| compound | symmetry | theory | remark | result |
|---|---|---|---|---|
| monoclinic mercuric cyanamide | P21/c | r2SCAN+rVV10 | - | hole effective mass at 30° from the normal to the ab plane 0.61 mₑ; b-axis hole effective mass 1.9 mₑ; hole effective mass at 30 degrees from the crystallographic a direction 2.4 mₑ |
| orthorhombic Ga5Ir6Mn | Cmmm | r2SCAN meta-GGA | - | density of states at the Fermi level with spin-orbit coupling 0.14 per eV per atom |
| monoclinic K2LaS4Sm | P2/m | HSE06 hybrid DFT | 4f levels left out | theoretical VBM–CBM gap 3.28 eV |
| monoclinic H6I2Ni | C2/m | HSE06 hybrid DFT | - | theoretical E_g^dir 2.67 eV; theoretical band-gap energy (incl. SOC) 2.38 eV; theoretical SOC-corrected minimum direct gap 2.63 eV |